Computed values

compound & space group & case & method & remark & formation energy ΔE_f with the Fermi level at the center of the bandgap [eV] \\
\hline
ordered InAs0.25P0.75 & Amm2 & S replacing P, Wyckoff 4d, x = 0, y = 0.25, z = 0.62, most favourable chemical potentials for this defect & r²SCAN+rVV10 with HSE06 band edges & - & -0.05 \\
LiMg2InSe4 & Pmn2_1 & N replacing Se, 2a site (0, 0.83, 0.12), most favorable growth conditions for the defect & r²SCAN+rVV10 with HSE06 band edges & - & 2.35 \\
TiO2(B) & - & Ni replacing Ti, 4i site, fractional coordinates 0.1, 0, 0.21, growth regime where this defect forms most readily & r²SCAN with HSE06 band edges & - & 1.72 \\
Mg4SnSe6 & Cc & V on Sn's site, in the growth that favours it most & r²SCAN+rVV10 with HSE06 band edges & - & 0.48 \\
SrSnF6 & Fm-3m & F interstitial, defect formation energy minimized over growth conditions & r²SCAN with HSE06 band edges & - & 0.79 \\
Cu2MgSiSe3S & Cm & F replacing S, defect formation energy minimized over growth conditions & r²SCAN with HSE06 band edges & - & 2.22 \\
Bi3SbO7 & P-1 & O vacancy, 2i site, fractional coordinates 0.47, 0.38, 0.18, growth regime where this defect forms most readily & r²SCAN with HSE06 band edges & further charges may be stable & 0.57 \\
2H-GaAs & - & Se replacing As, defect formation energy minimized over growth conditions & r²SCAN with HSE06 band edges & - & 0.51 \\
Ba5Ta4O15 & P-3m1 & N replacing O, 3e (0.5, 0, 0), under optimal growth conditions for forming this defect & r²SCAN with HSE06 band edges & - & 1.41 \\
zinc-blende CdS & F-43m & Co replacing Cd, defect formation energy minimized over growth conditions & r²SCAN with HSE06 band edges & - & 0.20 \\
Sb4Se3S3 & P21/m & Se vacancy, site 2e at 0.82 0.25 0.71, in the growth that favours it most & r²SCAN+rVV10 with HSE06 band edges & further charges may be stable & 0.67 \\
BiAl2S4 & P4/nnc & S vacancy, defect formation energy minimized over growth conditions & r²SCAN with HSE06 band edges & - & 2.48 \\
La4SiO8 & Pnma & As replacing Si, defect formation energy minimized over growth conditions & r²SCAN with HSE06 band edges & - & 0.41 \\
PbFCl-type YSF & - & Y interstitial, defect formation energy minimized over growth conditions & r²SCAN with HSE06 band edges & further charges may be stable & 3.26 \\
C20H14N2O2 & P-1 & O vacancy, site 2i at 0.4 0.92 0.67, in equilibrium with the phases into which the crystal would decompose & r²SCAN+rVV10 with HSE06 band edges & Its formation energy is below zero at every Fermi level, so either the crystal takes up this defect in bulk, or a competing phase that would limit it isn't listed & -0.29 \\
MgHg2S3 & Imm2 & Cr replacing Mg, defect formation energy minimized over growth conditions & r²SCAN+rVV10 with HSE06 band edges & - & 0.91 \\
Sr2LaGaO5 & Fmmm & Sr on the La site, defect formation energy minimized over growth conditions & r²SCAN with HSE06 band edges & - & -1.13 \\
Sc2CF2 & P-3m1 & Mg replacing Sc, defect formation energy minimized over growth conditions & r²SCAN+rVV10 with HSE06 band edges & further charges may be stable & 1.70 \\
Cd4TeSeS2 & I-42m & Cd vacancy, in the growth that favours it most & r²SCAN+rVV10 with HSE06 band edges & - & 2.01 \\
ordered CuIn0.5Al0.5Te2 & I-42m & Mg replacing Cu, defect formation energy minimized over growth conditions & r²SCAN+rVV10 with HSE06 band edges & further charges may be stable & 0.50 \\
AgZn2AlSe4 & I-42m & Se vacancy, in the growth that favours it most & r²SCAN with HSE06 band edges & - & 2.35 \\
SbO(AsO4) & P212121 & interstitial As, in the growth that favours it most & r²SCAN with HSE06 band edges & further charges may be stable & 1.61 \\
LiAsF6 & R-3 & F vacancy, defect formation energy minimized over growth conditions & r²SCAN with HSE06 band edges & - & 1.05 \\
TeO2 & C2/c & Sn replacing Te, defect formation energy minimized over growth conditions & r²SCAN+rVV10 with HSE06 band edges & further charges may be stable & 2.78 \\